Calculated properties

The (11-20) surface of BaOsCoO6 (P312) (5.1 Å film) was studied in HSE12, where its total magnetic moment per atom equals 0.33 μ_B/atom. The (010) surface of Ta10Nb3 (P-1) (5.4 Å film) was studied in HSE06, where its WF equals 3.81 eV. Au<sub>2</sub>SnBi (Pmmn) was studied in HSE06 (remark: doubtful: it includes the strain energy of another functional's geometry), where its E<sub>f</sub> equals -0.08 eV atom⁻¹. The (11-20) surface of FrYO2 (P63/mmc) (5.3 Å film) was studied in r2SCAN, where its surface formation energy equals 0.78 J m⁻². Within HSE06, the (010) surface of MgCdSSe (Pmc21) (14.4 Å film) is found to have a calculated bandgap of 2.74 eV. Mg<sub>6</sub>IrZn (I4/mmm) was studied in PET-OMat-S (machine-learned potential), where its E<sub>f</sub> equals -0.14 eV atom⁻¹. Within r2SCAN, a neutral Hf-on-Pd antisite defect in ScHfIrPd (F-43m) (32-atom cell) is found to have a D(E) averaged from about 0.4 eV below to about 0.4 eV above E<sub>F</sub> of 0.736 states/eV per atom. Within MS0, AgTeF<sub>6</sub> (P-31c) is found to have a D(E) averaged from about 0.4 eV below to about 0.4 eV above E<sub>F</sub> of 0.189 states/eV per atom. Within PBEsol, Mn substituting for Cr in La2CrAl3 (P63/mmc) (1 in 6) is found to have a D(E) averaged from about 0.4 eV below to about 0.4 eV above E<sub>F</sub> of 0.737 states/eV per atom, an electron spin polarization in an energy window around E<sub>F</sub> of -13.15 %, a cell spin magnetic moment of 13.8 μ_B and a maximum atom-resolved spin moment of 3.010 μ_B. the La<sub>5</sub>NiTe<sub>2</sub>(010) surface (Pbam) (18.8 Å film) was studied in PBEsol, where its D(E) averaged from about 0.2 eV below to about 0.2 eV above E<sub>F</sub> equals 1.339 states/eV per atom. Within HISS, the magnesium metatitanate(100) surface (P-1) (20.1 Å film) is found to have an E<sub>vac</sub> − E<sub>CBM</sub> of 1.16 eV. Within PBEsol, SrCa<sub>2</sub>Zn<sub>5</sub>Ga<sub>4</sub> (C2) is found to have an atomic volume of 18.9 A^3/atom. A two-dimensional crystal of WMoSSe<sub>3</sub> (P2<sub>1</sub>/m) (1 layer) was studied in LDA, where its calculated direct gap E<sub>g</sub>,dir equals 1.568 eV. Within HSE06, a neutral Co-on-Sc antisite defect in ScCoCuSn (F-43m) (32-atom cell) is found to have a D(E) averaged from about 0.4 eV below to about 0.4 eV above E<sub>F</sub> of 0.307 states/eV per atom, an electron spin polarization in an energy window around E<sub>F</sub> of -26.79 %, a cell spin magnetic moment of 16.05 μ_B and a maximum atom-resolved spin moment of 2.100 μ_B. the Ru<sub>3</sub>NiAl<sub>6</sub>(010) surface (Amm2) (6.5 Å film) was studied in r2SCAN, where its D(E) averaged from about 0.2 eV below to about 0.2 eV above E<sub>F</sub> equals 0.582 states/eV per atom. The (001) surface of Nb4SbSe8 (F-43m) (10.6 Å film) was studied in HSE06, where its D(E) averaged from about 0.2 eV below to about 0.2 eV above E<sub>F</sub> equals 0.370 states/eV per atom. Cs₂AgIrCl₆ (Fm3̄m, No. 225) was studied in PBEsol, where its electron band mass equals 0.37 m_e. Within PET-MAD-S 1.6 (machine-learned potential), WP4 (C2/c) (remark: without LO-TO splitting) is found to have an ω<sub>max</sub>(Γ) of 509 1/cm. Sc<sub>6</sub>NiZn<sub>5</sub> (Cmmm) was studied in PBEsol, where its atomic volume equals 17.5 A^3/atom. A two-dimensional crystal of InGa<sub>2</sub>Te<sub>3</sub> (C2/m) (1 layer) was studied in r2SCAN+D3(BJ), where its E<sub>f</sub> equals -0.35 eV atom⁻¹. Within r2SCAN, the PbSn<sub>5</sub>Te<sub>6</sub>(010) surface (C2/m) (6.7 Å film) is found to have a surface formation energy of 0.47 J m⁻². Within PBEsol, the HfMoSb<sub>4</sub>(010) surface (Cm) (5.4 Å film) is found to have a WF of 4.25 eV. Sr<sub>2</sub>RuCoO<sub>6</sub> (C2/m) was studied in PBEsol, where its D(E) averaged from about 0.4 eV below to about 0.4 eV above E<sub>F</sub> equals 0.567 states/eV per atom, its electron spin polarization in an energy window around E<sub>F</sub> equals 8.02 % and its maximum atom-resolved spin moment equals 1.287 μ_B. ScNi<sub>6</sub>P<sub>4</sub> (P-6m2) was studied in mTASK, where its D(E) averaged from about 0.4 eV below to about 0.4 eV above E<sub>F</sub> equals 0.451 states/eV per atom.